transition-state theory on rev-vdW-DF2//r²SCAN+rVV10 run on amorphous SiO2 with 4.1 OH per nm², MoO2Cl2 adsorbed on a full inhibitor layer of butyltrihydroxysilane (bound by Si(nBu)(OH)3 + H* → SiC4H11O2* + H2O; 2.8 per nm²), 1.45 nm² cell, gas at 10 Pa (remark: not checked against measurements; one patch of a glass that a learned potential made; the slab has a lower form; with estimated vibrations) finished: log10(equilibrium coverage) of the molecularly adsorbed species at 400 °C, as a fraction of sites and with reactions neglected = -8.0
transition-state theory on HSE06-D3(BJ)//r²SCAN+rVV10 run on amorphous HfO2 with 6.7 OH/nm², CF3C2H4SH adsorbed, 10 Pa gas pressure, 1.19 nm² cell (remark: not checked against measurements; one patch of a glass that a learned potential made) finished: log10(equilibrium coverage) of the molecularly adsorbed species at 250 °C, as a fraction of sites and with reactions neglected = -4.5
transition-state theory on rev-vdW-DF2//r²SCAN+rVV10 run on bare cobalt(0001), tricarbonyl(trimethylenemethane)ruthenium adsorbed on a full inhibitor layer of aniline (bound by aniline → C6H6N* + ½ H2; 2.0 per nm²), less one molecule per cell,, 10 Pa gas pressure, 1.47 nm² cell (remark: not checked against measurements; with estimated vibrations) finished: log10(equilibrium coverage) of the molecularly adsorbed species at 250 °C, as a fraction of sites and with reactions neglected = -7.4
transition-state theory on ωB97M-V//r²SCAN+rVV10 run on amorphous Si3N4 with surface densities of 4.3 NH2 and 4.3 NH per nm², dichlorobis(cyclopentadienyl)hafnium adsorbed on a full inhibitor layer of acetic acid (bound by AcOH + NH2* → C2H3O2* + NH3; 4.3 per nm²), less one molecule per cell,, 10 Pa gas pressure, 1.16 nm² cell (remark: not checked against measurements; one patch of a glass that a learned potential made; the slab has a lower form; with estimated vibrations) finished: log10(equilibrium coverage) of the molecularly adsorbed species at 250 °C, as a fraction of sites and with reactions neglected = -3.1
transition-state theory on rev-vdW-DF2//r²SCAN+rVV10 run on bare TiN(100) surface, bis(cyclopentadienyl)ruthenium adsorbed on a full inhibitor layer of trimethoxy(propyl)silane (bound by Si(nPr)(OMe)3 → SiC5H13O2* + CH3O*; 1.7 per nm²), less one molecule per cell,, 10 Pa gas pressure, 1.78 nm² cell (remark: not checked against measurements; with estimated vibrations) finished: log10(equilibrium coverage) of the molecularly adsorbed species at 250 °C, as a fraction of sites and with reactions neglected = -6.0
transition-state theory on rev-vdW-DF2//r²SCAN+rVV10 run on bare tungsten(110), (cyclopentadienyl)tris(dimethylamido)hafnium adsorbed on a full inhibitor layer of 3-hexyne (bound by hexyne → C6H9* + ½ H2; 3.4 per nm²), less one molecule per cell,, 10 Pa gas pressure, 1.48 nm² cell (remark: not checked against measurements; with estimated vibrations) finished: log10(equilibrium coverage) of the molecularly adsorbed species at 250 °C, as a fraction of sites and with reactions neglected = -9.2
transition-state theory on optB88-vdW//r²SCAN+rVV10 run on bare ruthenium(0001), dichlorodimethylsilane adsorbed, 10 Pa gas pressure, 1.01 nm² cell (remark: not checked against measurements) finished: log10(equilibrium coverage) of the molecularly adsorbed species at 250 °C, as a fraction of sites and with reactions neglected = -5.9
transition-state theory on r²SCAN+rVV10 run on bare copper(111), butylphosphonic acid adsorbed, 10 Pa gas pressure, 1.48 nm² cell finished: log10(equilibrium coverage) of the molecularly adsorbed species at 250 °C, as a fraction of sites and with reactions neglected = -1.9
transition-state theory on rev-vdW-DF2//r²SCAN+rVV10 run on bare molybdenum(110), tricarbonyl(cycloheptatriene)molybdenum adsorbed on a full inhibitor layer of butanethiol (bound by BuSH → C4H9S* + ½ H2; 5.9 per nm²), less one molecule per cell,, 10 Pa gas pressure, 1.54 nm² cell (remark: not checked against measurements; with estimated vibrations) finished: log10(equilibrium coverage) of the molecularly adsorbed species at 250 °C, as a fraction of sites and with reactions neglected = -9.0
transition-state theory on optB88-vdW//r²SCAN+rVV10 run on amorphous Al2O3 with 7.2 OH/nm², bis(ethylbenzene)molybdenum adsorbed on a full inhibitor layer of acetylacetone (enol) (bound by Hacac + OH* → C5H7O2* + H2O; 3.6 per nm²), less one molecule per cell,, 10 Pa gas pressure, 1.11 nm² cell (remark: not checked against measurements; crowded by its periodic images; one patch of a glass that a learned potential made; the slab has a lower form; with estimated vibrations) finished: log10(equilibrium coverage) of the molecularly adsorbed species at 250 °C, as a fraction of sites and with reactions neglected = -5.8
transition-state theory on rev-vdW-DF2//r²SCAN+rVV10 run on amorphous TiO2 with 4.1 OH/nm², bis(dimethylamino)dimethylsilane adsorbed, 10 Pa gas pressure, 1.46 nm² cell (remark: not checked against measurements; one patch of a glass that a learned potential made) finished: log10(equilibrium coverage) of the molecularly adsorbed species at 250 °C, as a fraction of sites and with reactions neglected = -6.9
transition-state theory on ωB97M-V//r²SCAN+rVV10 run on hydroxylated monoclinic ZrO2(-111), with 4.5 bridging OH per nm², aniline adsorbed, 1.33 nm² cell, gas at 10 Pa (remark: not checked against measurements; includes a rearrangement of the surface) finished: log10(equilibrium coverage) of the molecularly adsorbed species at 250 °C, as a fraction of sites and with reactions neglected = 0.0